DFT results

r2SCAN+rVV10 run on OH-terminated α-cristobalite SiO2(101) with 4.9 single Si-OH groups per nm², band of the bend of OH bonded to In and Si (one mode per cell) at the reacting site after the step In-O-H* + HfCl4 → In-O-HfCl3* + HCl (earlier: InMe3 binds at O-H and loses Me as CH4, then H2O replaces the grafted group's Me with OH, releasing CH4 (twice)), 1.6 nm² per periodic cell (remark: not checked against measurements; the product may have lower forms) finished: out-of-plane IR intensity per cell = 33 km/mol
rev-vdW-DF2 run on amorphous InGaZnO4 with a surface OH density of 6.9 nm⁻², band of the Hf-Cl stretch of Cl bonded to Hf (the higher in wavenumber of 2 such; one mode per cell) at the reacting site before the step O-H* + O-HfCl3* → (O)2HfCl2* + HCl (earlier: HfCl4 binds at O-H and loses Cl as HCl), 1.2 nm² per periodic cell (remark: not checked against measurements; one small patch, and a learned potential made the glass) finished: out-of-plane IR intensity per cell = 21 km/mol
DFT-PBEsol run on β-Si3N4(0001) covered with NH2 (6.0 nm⁻²) and NH (6.0 nm⁻²), band of the rock of CH2 bonded to two C (mixed with the rock of CH3 bonded to C; one mode per cell) at the reacting site after the step N-H* + Ru(EtCp)(dmpd) → N-Ru(EtCp)* + Hdmpd (dmpd = 2,4-dimethylpentadienyl), 1.5 nm² per periodic cell (remark: not checked against measurements; the product may have lower forms) finished: out-of-plane IR intensity per cell = 2.9 km/mol
r2SCAN+rVV10 run on Ru(0001), with a quarter layer of O in hcp hollows (2×2), band of the symmetric C-H stretch of CH3 bonded to N (6 modes per cell) at the reacting site after the step Hf(NMe2)4 → Hf(NMe2)3* + NMe2*, 1.0 nm² per periodic cell (remark: not checked against measurements; the product may have lower forms) finished: out-of-plane IR intensity per cell = 120 km/mol
r2SCAN+rVV10 run on bare iridium (111) substrate, band of the W-Cl stretch of Cl bonded to W (one mode per cell) at the reacting site after the step WCl5 → WCl4* + Cl*, 1.0 nm² per periodic cell (remark: not checked against measurements; this method's intensities are noisy here, and weak ones by twofold or more; the product may have lower forms) finished: out-of-plane IR intensity per cell = 23 km/mol
DFT-PBEsol run on H-terminated Si(111) (apart from the reaction site), band of the bend of SiH bonded to three Si (2 modes per cell) at the reacting site after the step Si2H6(g) → Si2H5* + H* (at two neighbouring top atoms (bare Si and bare Si)), 1.2 nm² per periodic cell (remark: not checked against measurements; the product may have lower forms; rough, from few k-points) finished: IR intensity per cell summed over both in-plane directions = 650 km/mol
DFT-PBEsol run on bare molybdenum (110) substrate, band of the wag of CH2 bonded to C and two Mo (mixed with the wag of CH2 bonded to C and three Mo; one mode per cell) at the reacting site after the step Et* → CH2=CH2* + H* (earlier: Et is adsorbed alone), 1.1 nm² per periodic cell (remark: not checked against measurements; the product may have lower forms) finished: out-of-plane IR intensity per cell = 3.1 km/mol
DFT-PBEsol run on OH-terminated α-Al2O3(0001) with 15.3 bridging OH nm⁻², band of the bend of OH bonded to two Al (mixed with the rock of CH3 bonded to Si; the lower in wavenumber of 2 such; 3 modes per cell) at the reacting site before the step O-SiMe3* + ZnEt2 → O-ZnEt* + SiMe3Et (earlier: SiMe3(NMe2) binds at O-H and loses NMe2 as HNMe2), 1.4 nm² per periodic cell (remark: not checked against measurements) finished: out-of-plane IR intensity per cell = 23 km/mol